{"compound": "Ge4SSe3", "space_group": "No. 6", "system": "aluminum substituting for germanium (site 1 of 4), doped with 12.5% aluminum", "method": "rev-vdW-DF2", "total spin moment per cell [Bohr magnetons]": 0.995, "highest spin magnetic moment among all atomic sites [Bohr magnetons]": 0.153}
{"compound": "LaRu2Al2B", "space_group": "No. 123", "system": "cobalt substituting for ruthenium, 1/8 substitution", "method": "PBE", "unit cell dimension a [Å]": 4.191, "lattice constant c [Å]": 5.706, "average distance from the dopant site to its 2 nearest neighbors [Å]": 2.046, "per-atom volume change ΔV/V0 [%]": -1.137}
{"compound": "(11-20) In2AlP3 surface", "space_group": "No. 156", "system": "slab thickness = 6.1 Å", "method": "HSE06@PBE", "computed minimum vertical band gap [eV]": 1.468}
{"compound": "NbW3S2Se6", "space_group": "No. 156", "system": "phosphorus substituting for selenium (site 1 of 6), 1/18 substitution", "method": "rev-vdW-DF2", "electronic density of states near the Fermi level (within about 0.4 eV) [states/eV per atom]": 0.337}
{"compound": "Ti3W3Al2C4", "space_group": "No. 164", "method": "PBE", "electronic density of states near the Fermi level (within about 0.4 eV) [states/eV per atom]": 0.418}
{"compound": "fluorite-type TiH2", "system": "lead substituting for titanium, 1/8 substitution", "method": "PBEsol", "electronic density of states near the Fermi level (within about 0.4 eV) [states/eV per atom]": 0.461}
{"compound": "Cd4SO3", "space_group": "No. 221", "method": "r²SCAN", "remark": "doubtful: the cell and its end members may not have kept one structure", "mixing energy relative to CdO and CdS in the Fm-3m structure [meV per atom]": 162.7}
{"compound": "NiSi3P4", "space_group": "No. 121", "system": "cobalt substituting for nickel, 1/4 substitution", "method": "PBEsol", "unit cell dimension a [Å]": 5.149, "lattice constant c [Å]": 10.39, "average distance from the dopant site to its 4 nearest neighbors [Å]": 2.110, "per-atom volume change ΔV/V0 [%]": -0.151}